Formula & Space group & Case & Method & Remark & Result & measured \\
\hline
B1 indium mononitride & - & -1.5% [110] uniaxial strain & r²SCAN+SOC & - & strain-induced change in total energy 2.638 meV/atom; σ (uniaxial, tension positive) -4.526 GPa & - \\
trititanium aluminide & I4/mmm & - & PET-OMAD-S (machine-learned potential) & - & formation enthalpy -0.26 eV per atom & Ti3Al (ε): formation enthalpy -110 kJ/mol, or -0.286 eV/atom \\
SrLaAg$_{2}$P$_{2}$ & P$\bar{3}$m1 & - & GGA-PBEsol & - & C33 92.02 GPa; C44 37.98 GPa; Hill-averaged Poisson ratio 0.267; longitudinal sound speed in the polycrystalline material 4.582 km/s; polycrystalline transverse sound velocity 2.582 km/s; θ$_{D}$ from elastic constants 304.5 K & - \\
BaSbO$_{3}$ & R$\bar{3}$ & - & vdW-DF2 & - & average volume per atom 16.5 Å³ per atom & - \\
NaMgVO4 & Cmcm & - & PET-OMAD-S (machine-learned potential) & without LO-TO splitting & highest optical phonon frequency at Γ 921 1/cm & - \\
Au$_{2}$GeSb & R3m & - & HSE & - & formation enthalpy 0.11 eV per atom & - \\
Ba2ZnO3 & Immm & - & r²SCAN & - & formation enthalpy -2.11 eV per atom & - \\
Ba$_{2}$Au$_{2}$SnSbGe$_{4}$ & Amm2 & - & GGA-PBEsol & - & average volume per atom 24.2 Å³ per atom & - \\
NaTaOCl4 & C2 & -2.4% biaxial strain in the (100) plane & DFT-LDA & - & calculated band gap 2.54 eV & - \\
CuLuSe$_{2}$ & P3m1 & - & HSEsol & - & average volume per atom 25.6 Å³ per atom & - \\
Ta$_{3}$C$_{2}$ & R$\bar{3}$c & - & PET-OMAD-S (machine-learned potential) & - & bulk modulus 272 GPa & - \\
ordered Ta$_{0.5}$Nb$_{0.5}$V$_{2}$ & F$\bar{4}$3m & - & r²SCAN & - & lowest optical phonon frequency at Γ (imaginary shown as negative) 162.2 1/cm & - \\
Pb$_{3}$SnO$_{6}$ & R$\bar{3}$ & - & TM & doubtful: it includes the strain energy of another functional's geometry & formation enthalpy -1.32 eV per atom & - \\
famatinite Cu$_{3}$SbS$_{4}$ & - & -1% [100] uniaxial strain & r²SCAN & - & lowest optical phonon frequency at Γ (imaginary shown as negative) 72.84 1/cm & - \\
ordered Sc$_{0.75}$In$_{0.25}$N & P4/mmm & +0.5% [001] uniaxial strain & MACE-MPA-0 (machine-learned potential) & - & average volume per atom 11.9 Å³ per atom & - \\
WSbO4 & Pnc2 & on the lattice of WBiO4 & PET-OMAD-S (machine-learned potential) & doubtful: it relaxed to a cell whose proportions differ from the given one's by over 8% & ω$_{max}$(Γ) of the simulation cell 736.0 1/cm & - \\